{"formula": "gaseous GaCl2(OCH2CF3)", "case": "name: dichloro(2,2,2-trifluoroethoxo)gallium", "xc": "r2SCAN-D4//ωB97X-D3(BJ)", "remark": "not checked against measurements", "first vertical ionization energy [eV]": 10.60, "adiabatic ionization energy (AIE) [eV]": 10.08, "adiabatic electron affinity (EA_a) [eV]": 1.96, "anion vertical detachment energy [eV]": 3.62}
{"formula": "As2Se3", "sg": "C2/m", "case": "interstitial Cr", "xc": "r2SCAN+rVV10 with HSE06 band edges", "remark": "a lower state may be missing; less sure for a partly filled d or f shell; a charge may not be stable; this method missed its lab check", "ε(-/0) − Ev [eV]": 1.00, "Ec − ε(-/0) [eV]": 0.06}
{"formula": "wurtzite AlN with Mg on 4.17% of the cation sites and Ge on 4.17% of the cation sites", "case": "stress-free, one quasi-random Al44Mg2Ge2N48 cell", "xc": "r2SCAN+rVV10", "mean in-plane Born effective charge of Al (plane normal to c) [e]": 2.54, "mean Z*zz of Al (z ∥ c) [e]": 2.69, "mean in-plane Born effective charge of Mg (plane normal to c) [e]": 1.81, "mean Z*zz of Mg (z ∥ c) [e]": 1.94, "mean in-plane Born effective charge of Ge (plane normal to c) [e]": 2.98, "mean Z*zz of Ge (z ∥ c) [e]": 3.16}
{"formula": "gas-phase negative ion formation via e⁻ + MoHCl4 → MoCl4 + H⁻", "xc": "r2SCAN-D4//ωB97X-D3(BJ)", "remark": "not checked against measurements", "0 K thermochemical limit for the reaction [eV]": 0.69}
{"formula": "gas-phase dissociative ionization e⁻ + HNMe2 → CH2NHMe⁺ + H + 2 e⁻", "case": "parent molecule: dimethylamine", "xc": "CCSD(T)//ωB97X-D3(BJ)", "0 K thermochemical limit for the reaction [eV]": 9.69}
{"formula": "Ni", "sg": "Fm-3m", "case": "F migration by the interstitial mechanism, ferromagnetic", "xc": "PBEsol on rescaled RPBE geometries", "remark": "not checked against measurements", "migration barrier for 3D diffusion without ZPE correction [eV]": 0.47, "3D diffusion barrier with RPBE zero-point correction [eV]": 0.44}
{"formula": "amorphous In-Ga-O with In:Ga = 3:1", "case": "O atom (bonded to 1 In and 2 Ga; 1.32 Å from the defect) at interstitial H (charge -1; as a hydroxyl; nearest metals Ga at 2.5 Å, Ga at 2.5 Å, In at 2.5 Å, In at 2.6 Å and In at 2.7 Å)", "xc": "HSE06 on r2SCAN geometries", "remark": "such values missed their lab check; a learned potential made the glass; metals trap two of the electrons, and in HSE06 such forms are almost never as stable as charge +1", "nuclear quadrupole coupling constant C_Q of ¹⁷O [MHz]": -3.56}
{"formula": "a free-standing (100) film of 6 cation layers cut from θ (C2/m) Al2O3", "case": "indexed on a 11.8 × 2.9 × 5.6 Å cell, 2×1 cell, with 1 × (O replaced by 2 F) on each face per 33 Å² cell", "xc": "r2SCAN+rVV10", "remark": "not checked against measurements; the k-mesh can miss a band edge", "ionisation energy I (mean of top and bottom faces) [eV]": 9.32, "electron affinity averaged over both surfaces [eV]": 4.01, "calculated electronic band gap (counting any surface states) [eV]": 5.31}
{"formula": "OH-terminated amorphous SiO2 (4.1 OH nm⁻²)", "case": "reaction [C4H9O3P]H* + Hf(MeCp)2Me(OMe) → [C4H9O3P]Hf(MeCp)2(OMe)* + CH4 (Hf(MeCp)2Me(OMe) = methoxo(methyl)bis(methylcyclopentadienyl)hafnium) at a full inhibitor layer of butylphosphonic acid (bound by BuPO3H2 + OH* → PC4H10O3* + H2O; 3.4 per nm²), 1.45 nm² cell, gas at 10 Pa", "xc": "transition-state theory on HSE06-D3(BJ)//r2SCAN+rVV10", "remark": "not checked against measurements; a spectator ligand has slipped on or left its metal; from a constrained structure, not a true saddle; one patch of a glass that a learned potential made; the separated products may be too high; the slab has a lower form; the top may be a constrained point on the way into the layer; with estimated vibrations", "log₁₀ of the net reaction rate per surface site (s⁻¹) at 150 °C, side reactions ignored": -11.9, "log₁₀ of the net reaction rate per surface site (s⁻¹) at 250 °C, side reactions ignored": -10.3, "log₁₀ of the net reaction rate per surface site (s⁻¹) at 350 °C, side reactions ignored": -9.3}
{"formula": "CH2NC adsorption on Si-terminated MnP-type RhSi(011), axes ordered b < a < c", "xc": "rev-vdW-DF2", "q_ads (Bader) [e]": -0.79, "work function change upon adsorption at one adsorbate per 1.58 nm² [eV]": -0.10, "highest harmonic wavenumber of the adsorbate [cm⁻¹]": 3002}
{"formula": "gaseous Hf(NHSiH2NHSiH2N(CH3)2)(N(CH3)2)3", "xc": "ωB97X-D3(BJ)", "electric dipole magnitude [D]": 2.86}
{"formula": "Si (elemental silicon)", "sg": "Fd-3m, no. 227", "case": "ordered alloy with oxygen at a site fraction x = 1/16 on the silicon sublattice, neutral Si15O cell of symmetry Imm2, in tension along [111], other stresses relaxed", "xc": "PBEsol", "remark": "the cell distorts with no load, and only one orientation of that was followed", "true stress at 15% elongation [GPa]": 15.6, "true stress at 17.5% elongation [GPa]": 16.4, "true stress at 18.6% elongation [GPa]": 16.5, "true stress at 20% elongation [GPa]": 16.4, "true stress at 22.5% elongation [GPa]": 15.2}
{"formula": "IrLaGe", "sg": "I4_1md, no. 109", "case": "r2SCAN structure", "xc": "r2SCAN + Boltzmann transport with a constant mean free path", "remark": "not checked against measurements", "transverse Lorentz-force magnetoresistance Δρ/ρ (mean over three axes, B × MFP = 100 T nm) [%]": 1.4, "transverse Lorentz-force magnetoresistance Δρ/ρ (mean over three axes, B × MFP = 1000 T nm) [%]": 35, "longitudinal orbital MR ratio [ρ(B) − ρ(0)]/ρ(0) at Bℓ = 100 T nm, three-axis mean [%]": 0.55, "longitudinal orbital MR ratio [ρ(B) − ρ(0)]/ρ(0) at Bℓ = 1000 T nm, three-axis mean [%]": 7.6}
{"formula": "NaCl-type MgO with 1 Be substituted for Mg per 16 formula units", "case": "(001) film at -1% biaxial strain, space group Cm, pseudocubic axes a ≤ b", "xc": "r2SCAN+rVV10", "remark": "this method missed its lab check; r2SCAN+rVV10 missed a lab check of how strain shifts anatase's soft mode", "polar soft-mode frequency ωSM along a [cm⁻¹]": 468, "frequency of the b-polarised soft phonon [cm⁻¹]": 468, "c-axis soft-mode frequency [cm⁻¹]": 365, "relative weight of the soft mode in the phonon part of the permittivity (E ∥ a)": 0.12, "soft-mode dielectric strength normalised to the sum over all polar phonons (E ∥ b)": 0.12, "ratio of the soft-mode dielectric strength to the ionic permittivity along c": 0.25}
{"formula": "Mo(321): cyclo[C(CHC)CCCHCHCH]* → cyclo[C(CC)CCCHCHCH]* + H*", "xc": "RPBE//rev-vdW-DF2", "remark": "not checked against measurements", "surface reaction energy ΔE, each adsorbate in its own cell [eV]": -0.18}
{"formula": "cleavage of nitrogen from surface-bound CH2N, with CH2 and N both staying adsorbed, on TaSi2(10-12) terminated by silicon", "xc": "rev-vdW-DF2", "remark": "not checked against measurements; the surface itself rearranges", "surface reaction energy ΔE, each adsorbate in its own cell [eV]": -0.51}